First-principles data

| crystal | symmetry | system | theory | remark | result |
|---|---|---|---|---|---|
| bilayer of a-Al₂O₃ on top of a-InGaZn₄O₇ | - | Ga atom (bonded to 4 O at 1.83 to 1.90 Å; 3.0 Å from the defect's centre; 3.5 Å into the amorphous InGaZn4O7 from the interface) at an O vacancy (charge +2; 1.0 Å into the amorphous InGaZn4O7 from the interface) in a stack | PBEsol ΔSCF on HSE06 geometries | atoms' shifts narrowly missed their lab check; one small model of the interface; includes a wider rearrangement of the stack | core-level Ga 2p binding-energy shift (relative to the mean line inside the amorphous InGaZn4O7 without the defect) 0.27 eV; initial-state part of the Ga 2p shift (relative to the mean line inside the amorphous InGaZn4O7 without the defect) 0.31 eV; final-state (screening) part of the Ga 2p shift (relative to the mean line inside the amorphous InGaZn4O7 without the defect) -0.04 eV |
| amorphous Ga-Zn oxide (Ga:Zn = 1:5) | - | Ga atom (with a share of the trapped electrons; neighbours O at 1.93, 1.96 and 2.03 Å; nearest metal Zn at 2.43 Å; 2.77 Å from the defect) at interstitial H (charge -1; as a hydroxyl; nearest metals Zn at 2.4 Å, Zn at 2.6 Å, Zn at 2.7 Å, Zn at 2.7 Å and Zn at 2.7 Å) | HSE06 ΔSCF on r2SCAN geometries | not checked against measurements; a learned potential made the glass; metals trap two of the electrons, and in HSE06 such forms are almost never as stable as charge +1; includes a lasting rearrangement of the glass; without the cell's charged background, about 0.2 eV higher per unit of positive charge | core-level Ga 2p binding-energy shift (relative to its element's mean in the defect-free film) -0.35 eV |
| amorphous 2:3:1 indium-gallium-zinc oxide | - | Ga atom (neighbours O at 1.84, 1.85 and 1.89 Å; H at 1.55 Å; nearest metal Ga at 3.00 Å; 1.55 Å from the defect) at an O vacancy holding two H (charge 0; as two H on metals; the missing O was bonded to 1 In and 2 Ga; nearest metals In at 1.9 Å, Ga at 2.0 Å, Ga at 2.5 Å, Ga at 3.2 Å and Ga at 3.6 Å) | r2SCAN ΔSCF | not checked against measurements; a learned potential made the glass; includes a lasting rearrangement of the glass | core-level Ga 2p binding-energy shift (relative to its element's mean in the defect-free film) 0.03 eV |
| a-Ga-Zn-O (cation ratio Ga:Zn = 2:1) | - | Ga atom (with a share of the trapped electrons; neighbours O at 1.90, 1.90, 2.23 and 2.30 Å; nearest metal Ga at 2.62 Å; 1.48 Å from the defect) at an O vacancy (charge 0; the missing O was bonded to 2 Ga and 1 Zn; nearest metals Ga at 1.5 Å, Ga at 1.5 Å, Zn at 2.3 Å, Ga at 2.9 Å and Ga at 3.3 Å) | HSE06 ΔSCF on r2SCAN geometries | not checked against measurements; a learned potential made the glass | core-level Ga 2p binding-energy shift (relative to its element's mean in the defect-free film) 0.08 eV |
| SiO₂/GaN stack with interfaces on the polar GaN faces | - | Ga atom (bonded to 2 O at 1.83 to 2.06 Å and 2 N at 1.90 Å; 2.0 Å from the defect's centre; 0.8 Å into the GaN from the interface at the Ga face (0001) of GaN) at an N vacancy (charge +3; 1.3 Å into the GaN from the interface at the Ga face (0001) of GaN) in a stack | PBEsol ΔSCF on HSE06 geometries | atoms' shifts narrowly missed their lab check; one small model of the interface; includes a wider rearrangement of the stack; atoms move off their sites; not converged with the cell's size | core-level Ga 2p binding-energy shift (relative to the mean line inside the GaN without the defect) 1.78 eV; initial-state part of the Ga 2p shift (relative to the mean line inside the GaN without the defect) 1.47 eV |
| amorphous In-Ga-Zn oxide (In:Ga:Zn = 1:3:2) | - | metal with a share of the trapped electrons at an O vacancy (charge 0) | HSE06 ΔSCF on r2SCAN geometries | not checked against measurements; a learned potential made the glass; some sites include a lasting rearrangement of the glass | core-level Ga 2p binding-energy shift (relative to its element's mean in the defect-free film, mean over 35 sites where that is Ga) -0.34 eV; core-level Ga 2p binding-energy shift (relative to its element's mean in the defect-free film, lowest of 35 sites where that is Ga) -0.83 eV; core-level Ga 2p binding-energy shift (relative to its element's mean in the defect-free film, highest of 35 sites where that is Ga) 0.28 eV; scatter (1σ) of the core-level Ga 2p binding-energy shift (over 35 sites where that is Ga) 0.27 eV; core-level Ga 2p binding-energy shift (relative to its element's mean in the defect-free film, mean over the 32 sites where it's bonded to 3 O) -0.35 eV; core-level Ga 2p binding-energy shift (relative to its element's mean in the defect-free film, mean over the 3 sites where it's bonded to 4 O) -0.23 eV |
| β-gallium oxide | #12 | complex formed by a sulfur substitutional on oxygen and a zinc substitutional on gallium, charge -1, on the O site with 3 Ga at 1.84 to 1.94 Å and the Ga site with 4 O at 1.84 to 1.87 Å, atom: Ga with 5 O at 1.94 to 2.13 Å and 1 S at 2.25 Å, 2.3 Å from the defect | PBEsol ΔSCF on r2SCAN geometries | such values missed their lab check, which had only other elements | core-level Ga 2p binding-energy shift (relative to the same site in the perfect crystal) -0.38 eV; core-level Ga 2p binding-energy shift (relative to the mean over Ga's sites in the perfect crystal) -0.44 eV |
| a-Ga-Zn-O (cation ratio Ga:Zn = 1:1) | - | Ga atom (with a share of the trapped electrons; neighbours O at 1.89, 1.92 and 1.96 Å; nearest metal Ga at 2.63 Å; 1.49 Å from the defect) at an O vacancy (charge 0; the missing O was bonded to 2 Ga and 1 Zn; nearest metals Ga at 1.5 Å, Ga at 1.6 Å, Zn at 2.3 Å, Zn at 3.3 Å and Ga at 3.6 Å) | LAK ΔSCF on r2SCAN geometries | not checked against measurements; a learned potential made the glass | core-level Ga 2p binding-energy shift (relative to its element's mean in the defect-free film) -0.06 eV |
| Al₂O₃/GaN(0001) interface | - | Ga atom (bonded to 1 O at 1.89 Å and 3 N at 1.95 to 1.96 Å; 2.3 Å from the defect's centre; 0.7 Å into the GaN from the interface at the Ga face (0001) of GaN) at interstitial H (charge +1; 2.2 Å into the GaN from the interface at the Ga face (0001) of GaN) in a stack | HSE06 ΔSCF | atoms' shifts narrowly missed their lab check; one small model of the interface; the glass has partly ordered | core-level Ga 2p binding-energy shift (relative to the mean line inside the GaN without the defect) 0.86 eV |
| amorphous 2:1:3 indium-gallium-zinc oxide | - | Ga atom (neighbours O at 1.82, 1.83, 1.87 and 1.88 Å; nearest metal Zn at 3.15 Å), no defects, quench #7 | HSE06 ΔSCF on r2SCAN geometries | not checked against measurements; a learned potential made the glass | core-level Ga 2p binding-energy shift (relative to its element's mean in the defect-free film) -0.06 eV |
| bilayer of a-Al₂O₃ on top of a-InGaZnO₄ | - | Ga atom (bonded to 4 O at 1.77 to 1.94 Å; 2.7 Å from the defect's centre; 0.5 Å into the amorphous InGaZnO4 from the interface) at an O vacancy (charge +2; 0.2 Å into the amorphous InGaZnO4 from the interface) in a stack | HSE06 ΔSCF | atoms' shifts narrowly missed their lab check; one small model of the interface; includes a wider rearrangement of the stack; not converged with the cell's size | core-level Ga 2p binding-energy shift (relative to the same atom without the defect) 0.94 eV |
| amorphous 4:1:1 indium-gallium-zinc oxide | - | nearest metal to an H on metal at an O vacancy holding one H (charge -1; with two electrons trapped on metals) | HSE06 ΔSCF on r2SCAN geometries | not checked against measurements; a learned potential made the glass; without the cell's charged background, about 0.2 eV higher per unit of positive charge; most sites may ionize in a larger cell; some sites aren't minima in HSE06; most sites are probably less stable than at charge +1 | core-level Ga 2p binding-energy shift (relative to its element's mean in the defect-free film, mean over 4 sites where that is Ga) -0.13 eV; core-level Ga 2p binding-energy shift (relative to its element's mean in the defect-free film, lowest of 4 sites where that is Ga) -0.27 eV; core-level Ga 2p binding-energy shift (relative to its element's mean in the defect-free film, highest of 4 sites where that is Ga) -0.06 eV |